Q: What does ωB97X-D3(BJ) give for the reactant complex of the gas-phase protolysis WHCp2(OH) + H2O → WCp2(OH)2 + H2 (singlet)?
A: The internuclear distance R(H–H) of the bond created by the reaction is 4.01 Å and the H–H Mayer bond order (bond formed in the reaction) is 0.00.

Task: estimate the ωB97X-D3(BJ) result for the gas-phase oxidative addition RhH(PF3)3 + H2 → RhH3(PF3)3.
Answer: interatomic distance across the former H–H bond in the product 2.03 Å, Mayer BO of the ruptured H-H bond at the product geometry 0.03, new Rh–H bond length in the product 1.58 Å, Mayer bond order (MBO) of the newly formed Rh–H bond in the product 0.84 and Hirshfeld (stockholder) charge of rhodium in the product 0.04 e

Q: What does ωB97X-D3(BJ) give for the transition state of the gas-phase protolysis MoH(CH3O)Cp2 + CH3OH → Mo(CH3O)2Cp2 + H2 (singlet pathway)?
A: The forming H-H bond distance is 1.02 Å and the forming-bond H-H bond order (Mayer) is 0.43.